{"compound": "amorphous In-Ga-Zn oxide (In:Ga:Zn = 1:4:1)", "system": "O atom (neighbours Ga at 1.84 Å (which has 4 O), Ga at 1.86 Å (4 O), Zn at 2.01 Å (4 O); 2.18 Å from the defect) at an O vacancy (charge +2; the missing O was bonded to 2 Ga and 1 Zn; nearest metals Ga at 2.0 Å, Ga at 2.3 Å, Ga at 2.6 Å, Zn at 2.7 Å and In at 3.4 Å)", "method": "HSE06 on r2SCAN geometries", "remark": "such values missed their lab check; a learned potential made the glass; includes a lasting rearrangement of the glass", "oxygen-17 quadrupolar coupling C_Q [MHz]": 3.95, "η (EFG)": 0.30}
{"compound": "atomic hydrogen adsorbed on iridium (111) with CH3C preadsorbed at 5.0 per nm²", "system": "1.61 nm² of surface per periodic cell", "method": "rev-vdW-DF2", "q_Bader(ads) [e]": -0.10, "change in surface work function after adsorption [eV]": 0.01, "highest harmonic vibrational frequency of the adsorbate [1/cm]": 2087}
{"compound": "A-type La2O3", "system": "N(O)-Sr(La), charge state +3, total spin 1/2, O site with CN = 4 (avg. O–La 2.39 Å), point group ≈ C1", "method": "PBEsol on HSE06 geometries", "total spin population on the La atoms [electrons]": 0.04, "total spin population on the N atoms [electrons]": 0.52, "total spin population on the O atoms [electrons]": 0.44, "total spin population on the Sr atoms [electrons]": 0.00}
{"compound": "perovskite BaZrO3 with 2 Bi substituting for Ba and 1 Ba vacancy per 8 formula units", "system": "lowest-energy arrangement among those sampled, no residual stress, space group P4mm, pseudocubic axes a ≤ b ≤ c, single domain, 0 K, constant-strain conditions", "method": "DFT-PBEsol", "remark": "not checked against measurements; the cell is polar, so this may be a frozen ferroelectric's response", "ΔD/(ε_0 ΔE) along b between E = ±1 MV/cm": 31.9, "b-axis polarization induced by an electric field of 1 MV/cm [μC/cm²]": 2.74, "energy storage density at 1 MV/cm along b [J/cm³]": 1.37}
{"compound": "rutile GeO2", "system": "N(O) center, net magnetization 0 μB (q = +3), 1 μB (q = +2)", "method": "DFT (r2SCAN)", "remark": "it has rearranged away from the named sites; one charge is never the lowest (negative U); the same atoms are lower as another defect; one vibration describes it poorly; one charge would lose its carrier to a band; such barriers missed their lab check, and real ones can be far lower", "classical activation energy for hole capture at charge +2, from the CC diagram [eV]": 1.21}
{"compound": "reaction HfCp(NH)Cl2* + H* → HfCp(NH)Cl* + HCl* on Hf/N-terminated HfN(100)", "method": "optB88-vdW//rev-vdW-DF2", "remark": "the same calculation in rev-vdW-DF2 missed its lab check; the surface itself rearranges; freeing the products takes more than this barrier; only an estimate, as no saddle converged; a reactant or product has no intact minimum", "transition-state energy relative to the separately adsorbed reactants [eV]": 2.09}
{"compound": "a free-standing (110) film of 6 cation layers cut from tetragonal (P42/nmc) ZrO2", "system": "indexed on a 3.6 × 3.6 × 5.2 Å cell, with 2 HF taken up on each face per 26 Å² cell", "method": "LDA on r2SCAN+rVV10 geometries", "remark": "not checked against measurements; the bare film is only metastable; it may have no barrier to the lower form; only metastable", "average adsorption energy E_ads per HF molecule, referenced to the clean slab (negative if favourable) [eV]": -2.773}
{"compound": "the reaction CH3C(C)O* → CH3CO* + C* on Pt(111)", "method": "RPBE//rev-vdW-DF2", "remark": "not checked against measurements", "reaction energy E_rxn, non-interacting separate adsorbates [eV]": 0.34}
{"compound": "a-C:H (36 at.% H, C96H54)", "system": "reaction C=C + NH3 → C(NH2)-CH of one molecule with one C=C bond, at one 1.36 Å bond picked for a low transition state, with the attacked C bonded to 3 C, and the double bond's other C to 3 C at angles of 117° and 124° to the bond", "method": "rev-vdW-DF2 on r2SCAN+rVV10 geometries", "remark": "the same calculation in r2SCAN+rVV10 missed its lab check on reaction energies; the glass is a bond-switching model", "energy of reaction from the separated gas molecule and glass, negative when energetically favored [eV]": -0.25}
{"compound": "hydrogen transfer from adsorbed Ta(CH3)2(NH)Cl2 to the N-terminated ε-TaN(10-11) surface to form adsorbed Ta(CH3)2NCl2", "method": "harmonic transition-state theory on RPBE//rev-vdW-DF2", "remark": "the barrier may be far too high, as the path may not begin at the reactant's lowest pose", "base-10 logarithm of the forward reaction rate constant in s⁻¹ at 200 °C": 4.4, "base-10 logarithm of the forward reaction rate constant in s⁻¹ at 300 °C": 6.2, "base-10 logarithm of the forward reaction rate constant in s⁻¹ at 400 °C": 7.4}
{"compound": "elementary step Al(CH3)2* + Ti(CH3)Cl3* → Al(CH3)2Cl* + Ti(CH3)Cl2* on Al-terminated Al3Ti(110)", "method": "harmonic transition-state theory on RPBE//rev-vdW-DF2", "remark": "further bonds break past the saddle", "log10 of the site-normalized forward rate constant in s⁻¹ at unit coverages, 200 °C": 6.2, "log10 of the site-normalized forward rate constant in s⁻¹ at unit coverages, 300 °C": 7.2, "log10 of the site-normalized forward rate constant in s⁻¹ at unit coverages, 400 °C": 7.9}
{"compound": "α-Al2O3", "space_group": "R-3c, no. 167", "system": "Mo(i) center, net magnetization 1 μB (q = -1), 0 μB (q = -2)", "method": "DFT (r2SCAN)", "remark": "one charge is never the lowest (negative U); such energies were too low in their lab check", "vertical luminescence energy for conduction-band electron capture, initial defect charge -1 [eV]": 0.10, "vertical photoionization energy for electron emission from charge state -2 [eV]": 2.24, "vertical emission energy for radiative hole capture at charge state -2 [eV]": 4.91, "Franck-Condon photoionization energy for hole release from charge -1 [eV]": 7.05}
{"compound": "InAlP2 (P-4m2) with C on 6.25% of the Al sites (6.8×10²⁰ cm⁻³)", "system": "ordered alloy, periodic array of neutral dopants, at the undoped r2SCAN lattice, site symmetry m, no spin-orbit coupling", "method": "LAK on r2SCAN geometries", "remark": "not checked against measurements; another form is close in energy, and other methods may prefer it", "doping-induced shift of the lowest level of the split conduction band edge (minority spin) [eV]": -0.667, "weight of the conduction band minimum (CBM) state in its lowest split level, minority spin [%]": 8, "minority-spin CB edge shift (doped − undoped), second-lowest split level [eV]": -0.043, "host CBM character of the second-lowest CBM-derived minority-spin level [%]": 9, "shift on doping of the third-lowest level of the split conduction band edge (minority spin) [eV]": 0.082, "spectral weight of the third-lowest level into which the conduction band edge splits, minority spin [%]": 40}
{"compound": "ligand swap between SiHCl3 and Si(CH3)3(N(CH3)2) in the gas phase, forming SiCl3N(CH3)2 + SiH(CH3)3", "method": "r2SCAN-D4//ωB97X-D3(BJ)", "remark": "not checked against measurements", "activation enthalpy at 298 K relative to the separated reactants on the singlet surface [kJ/mol]": 94.0}
{"compound": "β-phase Si3N4(0001) at coverages of 6.0 NH2 nm⁻² and 6.0 NH nm⁻²", "system": "reaction N-Ti(NH2)2(NMe2)* + NH3 → N-Ti(NH2)3* + HNMe2 (co-reactant's ligand exchange; following N-H* + Ti(NMe2)4 → N-Ti(NMe2)3* + HNMe2 and then N-Ti(NMe2)3* + NH3 → N-Ti(NH2)(NMe2)2* + HNMe2 and then N-Ti(NH2)(NMe2)2* + NH3 → N-Ti(NH2)2(NMe2)* + HNMe2; the grafted Ti is bonded to one NH of the surface), calculated in a cell of 1.50 square nanometers", "method": "HSE06-D3(BJ)//r2SCAN+rVV10", "post-reaction slab LUMO (vs. vacuum, any volatile product removed) [eV]": -0.86}
{"compound": "amorphous ternary oxide containing gallium and zinc in a mole ratio of 1 to 1", "system": "O atom (bonded to 2 Ga and 1 Zn at 1.86 to 2.02 Å), defect-free quenched configuration #8", "method": "LAK on r2SCAN geometries", "remark": "such values missed their lab check; a learned potential made the glass", "oxygen-17 quadrupolar coupling C_Q [MHz]": 4.35}
{"compound": "a-InGaZnO4 at a low density of 4.75 g/cm³", "system": "O atom (neighbours Ga at 1.84 Å (which has 4 O), In at 2.17 Å (6 O), In at 2.19 Å (3 O); 2.91 Å from the defect) at an O vacancy holding one H (charge 0; as H on metal; the missing O was bonded to 2 In and 1 Zn; nearest metals In at 2.1 Å, Zn at 2.2 Å, In at 2.4 Å, Ga at 3.1 Å and Ga at 3.8 Å)", "method": "DFT (r2SCAN)", "remark": "not checked against measurements; a learned potential made the glass; it may ionize in a larger cell; this form is never the stable one in HSE06", "isotropic hyperfine interaction constant of the ¹⁷O nucleus [MHz]": -121, "¹⁷O hyperfine principal value (smallest in magnitude) [MHz]": -113, "principal ¹⁷O hyperfine coupling constant of intermediate magnitude [MHz]": -113, "largest-magnitude principal value of the ¹⁷O hyperfine tensor [MHz]": -136}
{"compound": "cleavage of the Si–O bond of Si(CH3)2(OH)–OSiH3, a molecular model of a low-κ organosilicate dielectric, by HF together with HCl in water", "system": "3 additional explicit water molecules, 1 M preassociated etchant, associative pathway", "method": "ωB97M-V/SMD//B3LYP-D4", "remark": "this method missed its lab check", "Gibbs free energy barrier at 25 °C (largest rise from the reactants or any preceding minimum) [kJ/mol]": 59.1, "lg(k/s⁻¹) per bond from Eyring theory at 25 °C and c(preassociated etchant) = 1 mol/L": 2.4}
{"compound": "gaseous ZrCpCl2", "system": "name: dichloro(cyclopentadienyl)zirconium", "method": "binary-encounter-Bethe (BEB) theory on G0W0 levels//ωB97X-D3(BJ)", "remark": "not checked against measurements", "rate coefficient for ionization by electron impact (Maxwell–Boltzmann distribution, k_BT_e = 2 eV) [m³/s]": 1e-15, "rate coefficient for ionization by electron impact (Maxwell–Boltzmann distribution, k_BT_e = 3 eV) [m³/s]": 6.6e-15, "rate coefficient for ionization by electron impact (Maxwell–Boltzmann distribution, k_BT_e = 5 eV) [m³/s]": 3.8e-14, "rate coefficient for ionization by electron impact (Maxwell–Boltzmann distribution, k_BT_e = 10 eV) [m³/s]": 1.8e-13}
{"compound": "β-Ga2O3", "space_group": "C2/m, no. 12", "system": "Cu(Ga) center, charge-neutral, spin S = 2/2, on the Ga(oct) sublattice", "method": "HSE06 (partly with r2SCAN force constants) + T-matrix", "remark": "not checked against measurements; leaves out scattering by the defect's spin or reorientation", "minimum resonant phonon-scattering frequency, sharp or broad, from the phase shifts δ(ω) [THz]": 5.1}
{"compound": "amorphous ternary oxide containing indium and zinc in a mole ratio of 1 to 3", "system": "O atom (bonded to 1 In and 3 Zn; 3.44 Å from the defect) at an O vacancy holding one H (charge +1; as H on metal; the missing O was bonded to 4 Zn; nearest metals Zn at 1.9 Å, Zn at 2.0 Å, Zn at 2.0 Å, Zn at 3.0 Å and Zn at 3.5 Å)", "method": "HSE06 on r2SCAN geometries", "remark": "such values missed their lab check; a learned potential made the glass", "oxygen-17 quadrupolar coupling C_Q [MHz]": 1.66}
{"compound": "4H-SiC", "space_group": "P63mc", "system": "Al on Si's site next to Al on Si's site, 4H polytype, charge 0, spin 1, on the quasi-cubic site of Si and the quasi-cubic site of Si, about Cs symmetry, nucleus: Al with 4 C at 1.96 to 2.00 Å, part of the defect, 1.99 Å from the atom with the most spin, mean of 2 alike", "method": "DD-PBE0 on HSE06 geometries", "remark": "the ground state is unsure; probably depends on the cell's size; the isotropic part lacks core polarization", "a_iso(²⁷Al) [MHz]": -17.1, "b(²⁷Al) = (A_∥ − A_iso)/2 [MHz]": 2.87}
{"compound": "gaseous Zr(SiH3)(NMe2)3⁻", "system": "doublet, anion of: tris(dimethylamido)(silyl)zirconium", "method": "ωB97X-D3(BJ)", "E_ZPE [eV]": 7.206}
{"compound": "HfF4 + GeH2 → Hf(GeH2F)F3 (insertion, gas phase)", "method": "collision-limit rate theory on ωB97M-V//ωB97X-D3(BJ)", "remark": "this method missed its lab check on rates; no saddle was found, and the real rate may be far lower; may be far slower at low pressure; the bond is only partly broken in the product", "log10 P_rxn per collision (upper limit, 400 °C, high-P limit)": -0.1}
{"compound": "a single Ti adatom at a B step (with a triangular microfacet) of Cu(111)", "method": "r2SCAN+rVV10", "distance to the nearest Cu atom at the step's foot [Å]": 2.53, "Bader net atomic charge at the bottom of the step [e]": 1.10, "Hirshfeld local magnetic moment magnitude at the bottom of the step [μB]": 1.65}
{"compound": "AlClI2 adspecies on the Al termination of Ni2Al3(10-11)", "method": "rev-vdW-DF2", "ΔZPE of adsorption [eV]": 0.01, "q_Bader(ads) [e]": -1.21, "ΔWF on adsorption, 1.21 nm² per adsorbate [eV]": 0.74, "highest harmonic vibrational frequency of the adsorbate [1/cm]": 499}
{"compound": "Si dangling bond with two Si and one O back bonds near the Si(001)/Al2O3 interface", "system": "0.6 Å into the Si from interface 1, the upper (001) face of Si against Al2O3, total charge 0, reaction: Si-H → bare Si + H on a nearby anion", "method": "RPBE", "remark": "one path at one site in one model; the same calculation in HSE06 missed its lab check", "activation barrier in the forward direction [eV]": 1.77}
{"compound": "diamond cubic Si", "system": "Al(Si)-Se(Si), charge 0, spin 1/2, about C3v symmetry, nucleus: Al with 3 Si at 2.41 Å and 1 Se at 2.55 Å, part of the defect, 4.04 Å from the atom with the most spin", "method": "r2SCAN on HSE06 geometries", "remark": "probably depends on the cell's size", "quadrupole coupling constant C_Q(²⁷Al) [MHz]": 18.8, "Voronoi spin population of the atom [electrons]": 0.022}
{"compound": "ordered Hf0.5Zr0.5O2", "space_group": "Pc, no. 7", "system": "Ga(Hf)-Ta(Hf), polar orthorhombic phase, Hf and Zr in alternate (001) planes, charge -1, spin 1/2, about C1 symmetry, nucleus: Ga with 6 O at 1.94 to 2.24 Å, part of the defect, 3.69 Å from the atom with the most spin", "method": "hybrid DFT (HSE06)", "remark": "the isotropic part lacks core polarization", "⁶⁹Ga isotropic hyperfine coupling [MHz]": 3.48, "b(⁶⁹Ga) (axial hf term, A∥ = a + 2b) [MHz]": 0.36}
{"compound": "h-BN", "space_group": "P63/mmc", "system": "C on B's site next to Mg on B's site, at the measured lattice, charge -1, spin 1/2, about C1 symmetry", "method": "r2SCAN on HSE06 geometries", "remark": "this charge is never the stable one", "total spin population on the B atoms [electrons]": 0.45, "total spin population on the C atoms [electrons]": 0.45, "total spin population on the Mg atoms [electrons]": 0.02, "total spin population on the N atoms [electrons]": 0.08}
{"compound": "low-cristobalite SiO2(101) carrying 4.9 single (Q³) SiOH groups per 100 Å²", "system": "reaction O-H* + SiMe(OMe)3 + MeNH2 → O-SiMe(OMe)2* + MeOH + MeNH2 (first ligand exchange), calculated in a cell of 1.63 square nanometers", "method": "RPBE//r2SCAN+rVV10", "remark": "r2SCAN+rVV10 missed its lab check on barriers", "barrier height ΔE‡ referenced to the adsorbed reactant state [eV]": 1.21, "transition-state energy relative to the separated reactants [eV]": 0.72, "backward activation energy from the adsorbed product complex [eV]": 0.65, "overall ΔE‡ including the desorption step (greatest rise from any state to any that follows it) [eV]": 1.21}
{"compound": "Nb-site P in amorphous Ni60Nb40", "system": "averaged over sites", "method": "RPBE on r2SCAN geometries", "remark": "the same calculation in r2SCAN missed its lab check; a learned potential made the glass; some hops differ from the host atom's; only 1 site gave a value; sites were chosen for an easy hop of the host's atom", "vacancy-hop activation energy relative to Nb self-diffusion (migration barrier difference minus binding energy) [eV]": -0.62}